Ga₄Hf₃ScTa₄ in I4mm, no. 107 | WC (remark: doubtful: it includes the strain energy of another functional's geometry) | formation energy: -0.34 eV per atom